Simulation summary

When SiO<sub>2</sub> (10-10) [P3<sub>2</sub>21] deposited on TaVO<sub>5</sub> (100) [Pnma] is calculated with r2SCAN+rVV10, the shortest distance across is 1.61 Å.

When LaSeF (lanthanum fluoroselenide) (P6<sub>3</sub>/mmc) is calculated with r2SCAN + SOC, the undoped conductivity over relaxation time (900 K) is 1.9e-05 ×10¹⁸ per Ω m s.

When the Mo 3d5/2 core level of Mo3Al8 (C2/m) is calculated with HSE06, the binding energy from the Fermi level is 226.03 eV.

When Pnma SnS(100) on F-43m GaP(110) is calculated with r2SCAN+rVV10 with HSE06 band edges (remark: this method missed its lab check), the valence offset (film less substrate) is 0.29 eV.

When Cs<sub>4</sub>PaO<sub>5</sub> (I4) is calculated with HSE06, the computed band gap is 0.62 eV.

We ran r2SCAN with HSE06 band edges on BaGaSnH (P3m1) and found that its p type limit above valence band is 0.19 eV.

When Nd<sub>2</sub>Ir<sub>2</sub>O<sub>7</sub> (neodymium iridate) (Fd-3m) is calculated with r2SCAN, the elastic constant (C11) is 308 GPa, the elastic constant (C12) is 160 GPa and the elastic constant (C44) is 90.1 GPa.

We ran r2SCAN on Sr<sub>4</sub>RhGe (C2/c) and found that its formation energy is -0.38 eV/atom.